Calculated properties

According to rev-vdW-DF2, a bilayer of BiTeI (Te-Bi-I from the bottom) on BiTeI (I-Bi-Te from the bottom) in AcB CbA stacking (sites lettered from the bottom, anions in capitals) (remark: not checked against measurements; sensitive to the choice of valence shells) has an interlayer spacing between the facing atomic planes of 3.210 Å.
According to rev-vdW-DF2, a bilayer of H-WSeTe (Se-W-Te from the bottom) in AbA BaB stacking (stacking written from the bottom layer up, anion sites capitalized) (remark: not checked against measurements; sensitive to the choice of valence shells) has an interlayer spacing between the facing atomic planes of 3.286 Å.
According to LDA, a parallel bilayer of GaSe-type AlTe in AbbA BccB stacking (sites lettered from the bottom, anions in capitals) (remark: not checked against measurements) has an interlayer spacing between the facing atomic planes of 3.351 Å, an electrostatic potential step (vacuum above minus below) of -28.9 mV, an interlayer shear mode of rigid layers of 14.5 cm-1, an interlayer breathing mode of rigid layers of 24.8 cm-1 and a mean electrostatic potential at the upper layer's atoms minus the lower's of -33.0 mV.